B3LYP-D4/C-PCM predicts that the first transition state in the aqueous cleavage of the Si-H bond of SiH(GeH3)F-H (a cluster model of SiGe) by HF2⁻ (3 further explicit waters, etchant at 1 mol/L, associative path; at this point: Si-F forms and H transfer) has a Si-H distance (bond to the leaving group) of 1.477 Å, a magnitude of the imaginary frequency of 78 cm-1, a Si-F distance (forming bond) of 2.255 Å and an angle between the forming bond and the bond to the leaving group of 78 degrees.
r2SCAN + T-matrix and Boltzmann transport predicts that phosphorus-site nitrogen in GaP (1e20 neutral defects per cm³ at 300 K, in the relaxation time approximation) (remark: this method missed its lab check) has a phonon frequency (below which 50% of the heat is carried) of 1.9 THz and a phonon mean free path (below which 50% of the heat is carried) of 770 nm.
transition-state theory on HSE06-D3(BJ)//r2SCAN+rVV10 gives Mo(CO)6 adsorbed on α-cristobalite SiO2(101) slab terminated with chlorine at 4.9 atoms/nm² (supercell area of 1.63 nm²) (remark: not checked against measurements) a log10 of the rate constant of molecular desorption in s⁻¹ (150 °C) of 11.8 and a log10 of the rate constant of molecular desorption in s⁻¹ (250 °C) of 12.8.
HSE predicts that one H sitting in an O vacancy of amorphous Ga-Zn oxide having Ga:Zn = 1:5 (4 sites averaged, local shell Ga1Zn2) (remark: a learned potential made the glass; not checked against measurements) has a lowest single-hop barrier (charge +1, H moves among the metals) of 1.76 eV.
r2SCAN+rVV10 predicts that the band of the C-H stretch of CH2 bonded to C and N (mixed with the symmetric C-H stretch of CH3 bonded to N; the lower in wavenumber of 2 such; 2 modes per cell) at the reacting site after the step Hf(NEtMe)4 → Hf(NEtMe)3* + NEtMe* on clean p(2×2)-reconstructed Si(100) surface with asymmetric dimers (simulation cell of 1.2 nm²) (remark: the product may have lower forms) has a harmonic wavenumber of the band's lowest mode of 2909 cm-1, a harmonic wavenumber of the band's highest mode of 2926 cm-1, a harmonic wavenumber (as seen by a field normal to the surface) of 2926 cm-1 and a harmonic wavenumber (as seen by a field parallel to the surface) of 2909 cm-1.
r2SCAN+rVV10//rev-vdW-DF2 predicts that NbCl5 in C2/m (remark: not checked against measurements; has imaginary modes) has a harmonic enthalpy of formation at 298 K (from solid Nb and Cl2 gas at 1 bar) of -1.560 eV/atom.
GGA-PBEsol predicts that Cu_5/1T-PtSe2 (monolayer) (lowest-energy structure found, unreacted with the surface) (remark: the same calculation in r2SCAN+rVV10 missed its lab check; rests on an intact structure that is metastable against reacting with the surface; the flat form isn't level) has an energy to split into adsorbed clusters of 3 and 2 atoms of 1.54 eV.
rev-vdW-DF2//r2SCAN+rVV10 gives the reaction N-H* + Si(nPr)(OMe)3 → N-Si(nPr)(OMe)2* + MeOH (first ligand exchange) on β-Si3N4 (0001) surface with NH2 and NH densities of 6.0 and 6.0 nm⁻², respectively (surface supercell of 1.50 nm²) (remark: not checked against measurements) an adsorption energy before reaction (negative if bound) of -0.69 eV, a reaction energy (from the separated reactants to the separated products) of 0.01 eV, a reaction energy (from the separated reactants to the separated products, at the best site found) of -0.08 eV, a reaction energy (from the separated reactants to the adsorbed products, before desorption) of -0.44 eV and a desorption energy of the gaseous product of 0.45 eV.
r2SCAN ΔSCF on r2SCAN+rVV10 geometries gives an O atom (in C4H10AlO; bonded to C and Al; accepting an H bond from O) of the adsorbed product of the step O-H* + AlMe2(OiPr) → O-AlMe(OiPr)* + CH4 on hydroxylated α-Al2O3(0001) surface with 15.3 bridging OH groups per nm² (coverage = 0.73/nm2) (remark: not checked against measurements; the product may have lower forms) a core-level O 1s binding-energy shift (relative to O bonded to C and Al in gaseous AlMe2(OiPr)) of -1.92 eV, an initial-state part of the O 1s shift (relative to O bonded to C and Al in gaseous AlMe2(OiPr)) of -1.07 eV and a final-state (screening) part of the O 1s shift (relative to O bonded to C and Al in gaseous AlMe2(OiPr)) of -0.85 eV.
PBE0-D3(BJ) on r2SCAN+rVV10 geometries predicts that the reaction La-O + H2O → La-OH + H-O of one molecule with one La-O bond in amorphous-phase La2Si2O7 (one scissile bond of 2.75 Å picked for a low-energy TS, attacked La centre bearing 8 O, departing O bearing 1 Si and 2 La at 92° and 98° to the scissile bond) (remark: barely checked against measurements; a learned potential made the glass; other bonds change too; probably about 0.2 eV too low, to judge by coupled cluster on molecules; the search is unsure in glasses with a metal; the attacked bond doesn't fully break; the product is barely a minimum) has a transition-state energy (relative to the free gas and the empty glass) of -0.61 eV and an activation barrier (from the molecule's lowest state beside the bond) of 0.18 eV.
transition-state theory on r2SCAN+rVV10 gives the reaction Mo(CO)6 → Mo(CO)5* + CO* on bare W(110) (1.13 nm² cell, gas at 10 Pa) (remark: this method missed its lab check on sticking probabilities; from a constrained structure, not a true saddle; with estimated vibrations) a log10 of the reverse rate constant in s⁻¹ (250 °C) of 6.7 and a log10 of the reaction probability per collision (250 °C) of 0.0.
B2GP-PLYP-D3(BJ)//ωB97X-D3(BJ) gives gaseous Ta(NtBu)H⁻ (doublet, anion of: (tert-butylimido)hydridotantalum) (remark: spin-contaminated) an electronic energy of the quartet relative to the doublet of 0.34 eV.
HSE06 on r2SCAN geometries predicts that an H atom (neighbours Ga at 1.59 Å (which has 3 O); nearest O at 2.75 and 2.82 Å) at an O vacancy holding two H (charge +2; as one H on metal and a hydroxyl; the missing O was bonded to 1 Ga and 3 Zn; nearest metals Ga at 1.7 Å, Zn at 2.1 Å, Zn at 2.2 Å, Zn at 2.7 Å and Ga at 3.0 Å) in amorphous 1:3:2 indium-gallium-zinc oxide (remark: such values missed their lab check, which had only other elements; a learned potential made the glass; includes a lasting rearrangement of the glass) has a quadrupole coupling C_Q of ²H of 0.068 MHz and a field-gradient asymmetry η of 0.10.
r2SCAN+rVV10//rev-vdW-DF2 predicts that chd adsorbed on Ru/Si-terminated CsCl-type RuSi(110) (chd: 1,3-cyclohexadiene) (remark: the same calculation in rev-vdW-DF2 missed its lab check on binding energies) has a harmonic free energy of adsorption at 10 Pa (200 °C) of -0.26 eV, a harmonic free energy of adsorption at 10 Pa (300 °C) of 0.02 eV and a harmonic free energy of adsorption at 10 Pa (400 °C) of 0.30 eV.
r²SCAN gives H trapped at a vacancy of W in W2C in P-31m (H next to 3 W and 1 C) (remark: not checked against measurements) a binding energy of interstitial H to the vacancy (positive if they attract, without zero-point energy) of 0.71 eV and a binding energy of interstitial H to the vacancy (positive if they attract, with zero-point energy) of 0.62 eV.
ωB97X-D3(BJ) gives gaseous TiCl2(NMe2)2⁺ (doublet, cation of: dichlorobis(dimethylamido)titanium) a lowest Hirshfeld spin population on one dimethylamido ligand of 0.39 and a highest Hirshfeld spin population on one dimethylamido ligand of 0.81.